First-principles data

Compound; Symmetry; Case; Functional; Average outward displacement of the defect's nearest neighbors [Å]; Displacement d_max of the most displaced host atom [Å]
Mg₂LaTe₃F; P6̄m2; point defect V_F×, +1.6% biaxial strain in the (0001) plane of the ordered structure, 28-atom supercell; GGA-PBEsol; 0.104; 0.104